Simulation summary

DD-PBE0 on HSE06 geometries predicts that a C atom occupying an Al lattice site complexed with a La atom occupying an Al lattice site in sapphire (Al2O3) (charge -2, spin 1/2, about C1 symmetry, nucleus: O with 1 C at 1.43 Å and 3 Al at 1.89 to 2.07 Å, 1.43 Å from the atom with the most spin) has an a_iso(¹⁷O) of -13.5 MHz, an anisotropic part b of the ¹⁷O hyperfine interaction (A∥ = a_iso + 2b) of -9.96 MHz, a ¹⁷O quadrupole coupling constant of -6.37 MHz and a Voronoi spin population of the atom of 0.054 electrons.
r²SCAN on HSE06 geometries predicts that a N atom occupying an O lattice site complexed with a P atom occupying a Si lattice site in hafnon (HfSiO4) (charge +1, spin 1/2, about Cs symmetry, nucleus: O with 1 P at 1.54 Å and 2 Hf at 2.18 to 2.42 Å, 2.42 Å from the atom with the most spin) (remark: in a test radical the isotropic part was over 25% off the all-electron value) has an a_iso(¹⁷O) of -0.17 MHz and an anisotropic part b of the ¹⁷O hyperfine interaction (A∥ = a_iso + 2b) of -3.99 MHz.
DD-PBE0 on HSE06 geometries gives a F atom occupying an O lattice site complexed with a F atom occupying an O lattice site in MgO [Fm-3m] (charge +1, spin 1/2, about D2h symmetry, nucleus: O with 6 Mg at 2.02 to 2.14 Å, 2.02 Å from the atom with the most spin, mean of 4 alike) (remark: this charge is never the stable one) an a_iso(¹⁷O) of -20.3 MHz, an anisotropic part b of the ¹⁷O hyperfine interaction (A∥ = a_iso + 2b) of -0.67 MHz and a Voronoi spin population of the atom of 0.006 electrons.
HSE06 hybrid DFT gives a C atom occupying an O lattice site complexed with a Ti atom occupying a Hf lattice site in ordered Hf0.5Zr0.5O2 [Pc] (polar orthorhombic phase, Hf and Zr in alternate (001) planes, charge -1, spin 1/2, on the O site with 2 Hf and 1 Zr at a mean 2.11 Å, about C1 symmetry, nucleus: O with 1 Hf at 2.07 Å, 2 Zr at 2.08 to 2.19 Å and 1 Ti at 2.42 Å, 2.79 Å from the atom with the most spin) (remark: this charge is never the stable one) an a_iso(¹⁷O) of -20.5 MHz, an anisotropic part b of the ¹⁷O hyperfine interaction (A∥ = a_iso + 2b) of -4.59 MHz, a ¹⁷O quadrupole coupling constant of -1.35 MHz, an EFG asymmetry parameter η of 0.35, a Voronoi spin population of the atom of 0.034 electrons and a PAW-sphere s spin population of the atom of 0.002 electrons.
DD-PBE0 on HSE06 geometries predicts that an Os atom occupying a Zr lattice site in m-ZrO2 (charge +1, spin 3/2, about C1 symmetry, nucleus: O with 1 Os at 1.94 Å and 2 Zr at 2.12 to 2.13 Å, 1.94 Å from the atom with the most spin) has an a_iso(¹⁷O) of -3.22 MHz, an anisotropic part b of the ¹⁷O hyperfine interaction (A∥ = a_iso + 2b) of -3.80 MHz, a ¹⁷O quadrupole coupling constant of -4.02 MHz and a Voronoi spin population of the atom of 0.110 electrons.
r²SCAN on HSE06 geometries gives a Ca atom occupying a Hf lattice site complexed with a N atom occupying an O lattice site in baddeleyite-type HfO2 (charge -2, spin 1/2, on the O site with 4 Hf at a mean 2.20 Å, about C1 symmetry, nucleus: O with 2 Hf at 1.96 to 2.04 Å and 1 Ca at 2.21 Å, 2.69 Å from the atom with the most spin) (remark: in a test radical the isotropic part was over 25% off the all-electron value) an a_iso(¹⁷O) of -11.5 MHz and an anisotropic part b of the ¹⁷O hyperfine interaction (A∥ = a_iso + 2b) of -5.07 MHz.
HSE06 hybrid DFT gives a Rh atom occupying a Ti lattice site in tetragonal TiSrO3 (charge +1, spin 1, about C1 symmetry, nucleus: O with 1 Ti at 1.92 Å, 1 Rh at 1.99 Å and 2 Sr at 2.71 Å, 1.99 Å from the atom with the most spin) (remark: some of the distortion may be the host's own) an a_iso(¹⁷O) of -0.10 MHz, an anisotropic part b of the ¹⁷O hyperfine interaction (A∥ = a_iso + 2b) of -2.49 MHz, a ¹⁷O quadrupole coupling constant of -5.58 MHz, an EFG asymmetry parameter η of 0.13, a Voronoi spin population of the atom of 0.018 electrons and an atomic p spin population ρp (PAW sphere) of 0.012 electrons.
HSE06 hybrid DFT gives S on O's site next to a vacancy of Zn in wurtzite ZnO [P63mc] (charge -1, spin 1/2, about Cs symmetry, nucleus: O with 3 Zn at 1.89 to 1.90 Å, 3.01 Å from the atom with the most spin, mean of 2 alike) (remark: this charge is never the stable one) an a_iso(¹⁷O) of -19.7 MHz, an anisotropic part b of the ¹⁷O hyperfine interaction (A∥ = a_iso + 2b) of -14.4 MHz, a ¹⁷O quadrupole coupling constant of 2.83 MHz, an EFG asymmetry parameter η of 0.04, a Voronoi spin population of the atom of 0.086 electrons and a PAW-sphere s spin population of the atom of 0.003 electrons.